We ran r2SCAN meta-GGA on BaCu2As2 (P4/nmm, No. 129) (+1.2% shear, axes [001] and [100]) and found that its lowest q = 0 optical phonon frequency ν_opt (minus sign if imaginary) is 56.98 cm-1.
When ordered AlP0.5As0.5 (P-4m2, No. 115) (external pressure of 2 GPa) is calculated with DFT (PBEsol), the lowest q = 0 optical phonon frequency ν_opt (minus sign if imaginary) is 108.4 cm-1.